Q: What does DD-PBE0 + transition-state theory with r2SCAN prefactors give for two H at a single O vacancy site in InGaZnO₄ in the amorphous phase (site mean) (remark: a learned potential made the glass; not checked against measurements; a larger cell would probably lower r2SCAN's barrier at some sites)?
A: The log10 of the rate per second for two metal-bound H converting to H₂, lowest-barrier path, charge 0, at 250 °C is 0.6.

Task: estimate the HSE06 (relaxed in HSE06) + transition-state theory with r2SCAN prefactors result for interstitial H in a non-crystalline In-Ga-Zn mixed oxide (In:Ga:Zn = 3:1:1 by moles of metal) (site mean) (remark: a learned potential made the glass; not checked against measurements; in r2SCAN it would probably ionise first at some sites; leaves out hops that are too fast for the theory, which lowers the mean).
Answer: order of magnitude (log10) of the per-second rate of the lowest-barrier H hop among the metals at 250 °C, charge state -1 5.7 and order of magnitude (log10) of the per-second rate of the lowest-barrier H hop among the metals at 400 °C, charge state -1 7.3

Q: What does HSE06 (relaxed in HSE06) + transition-state theory with r2SCAN prefactors give for interstitial O in amorphous Ga2O3 (mean over sites) (remark: a learned potential made the glass; not checked against measurements; it may sooner change its charge at most sites; a lower hop is often missed)?
A: The log10 ν for the lowest-barrier O–O bond handover to another pair of O, ν in s⁻¹, q = 0, at 100 °C is -6.6, the log10 ν for the lowest-barrier O–O bond handover to another pair of O, ν in s⁻¹, q = 0, at 250 °C is -0.9 and the log10 ν for the lowest-barrier O–O bond handover to another pair of O, ν in s⁻¹, q = 0, at 400 °C is 2.2.

Q: What does HSE06 (relaxed in HSE06) + transition-state theory with r2SCAN prefactors give for one Cl atom replacing one O atom in amorphous Ga-Zn oxide (Ga:Zn atomic ratio 1:1) (site mean) (remark: a learned potential made the glass; not checked against measurements; a lower hop is often missed; one hop doesn't show how mobile it is)?
A: The log10 of the Cl hopping rate in s⁻¹ over the lowest barrier, charge state +1, at 100 °C is -7.3, the log10 of the Cl hopping rate in s⁻¹ over the lowest barrier, charge state +1, at 250 °C is -1.5 and the log10 of the Cl hopping rate in s⁻¹ over the lowest barrier, charge state +1, at 400 °C is 1.8.

Q: What does HSE06 (relaxed in HSE06) + transition-state theory with r2SCAN prefactors give for interstitial H in a non-crystalline Al-Sn-Zn mixed oxide (Al:Sn:Zn = 1:2:4 by moles of metal) (site mean) (remark: a learned potential made the glass; not checked against measurements)?
A: The common logarithm of the proton jump frequency in s⁻¹ from one O to another over the lowest barrier, charge state +1, at 100 °C is 5.5, the common logarithm of the proton jump frequency in s⁻¹ from one O to another over the lowest barrier, charge state +1, at 250 °C is 7.6 and the common logarithm of the proton jump frequency in s⁻¹ from one O to another over the lowest barrier, charge state +1, at 400 °C is 8.8.

Q: What does DD-PBE0 + transition-state theory with r2SCAN prefactors give for O interstitial in an amorphous In-Ga mixed oxide (In:Ga = 2:1 by moles of metal) (site mean) (remark: a learned potential made the glass; not checked against measurements; it may sooner change its charge at most sites; a lower hop is often missed)?
A: The log10 ν for the lowest-barrier O–O bond handover to another pair of O, ν in s⁻¹, q = 0, at 100 °C is -5.6, the log10 ν for the lowest-barrier O–O bond handover to another pair of O, ν in s⁻¹, q = 0, at 250 °C is -0.3 and the log10 ν for the lowest-barrier O–O bond handover to another pair of O, ν in s⁻¹, q = 0, at 400 °C is 2.7.

Task: estimate the HISS + transition-state theory with r2SCAN prefactors result for H interstitial in an amorphous In-Nb mixed oxide (In:Nb = 5:1 by moles of metal) (site mean) (remark: a learned potential made the glass; not checked against measurements; in r2SCAN it would probably ionise first at some sites).
Answer: order of magnitude (log10) of the per-second rate of the lowest-barrier H hop among the metals at 100 °C, charge state -1 -1.0, order of magnitude (log10) of the per-second rate of the lowest-barrier H hop among the metals at 250 °C, charge state -1 3.0 and order of magnitude (log10) of the per-second rate of the lowest-barrier H hop among the metals at 400 °C, charge state -1 5.2

Q: What does r2SCAN + transition-state theory give for substitutional Cl at the O site in a-InGaZnO with In:Ga:Zn = 2:3:1 (site mean) (remark: a learned potential made the glass; not checked against measurements; a lower hop is often missed; one hop doesn't show how mobile it is)?
A: The log10 of the Cl hopping rate in s⁻¹ over the lowest barrier, charge state +1, at 100 °C is -3.0, the log10 of the Cl hopping rate in s⁻¹ over the lowest barrier, charge state +1, at 250 °C is 1.7 and the log10 of the Cl hopping rate in s⁻¹ over the lowest barrier, charge state +1, at 400 °C is 4.3.